DD-PBE0 on HSE06 geometries gives Si on La's site next to Y on La's site in hexagonal La2O3 in P-3m1 (charge 0, spin 1/2, about Cs symmetry) (remark: this charge is never the stable one) a net spin on all the La atoms of 0.42 electrons, a net spin on all the O atoms of 0.45 electrons, a net spin on all the Si atoms of 0.00 electrons and a net spin on all the Y atoms of 0.13 electrons.